Computed values

1. orthorhombic BaTm2CoO5 (space group Pnma, No. 62): r2SCAN+U magnitude of the Co quadrupole coupling constant 103 MHz, Co NQR frequency ν_NQR (highest line) 21.4 MHz